Compound & Method & Cohesive energy per atom [eV/atom] \\
\hline
pyrite-type PtSb$_{2}$ & r2SCAN & 4.10 \\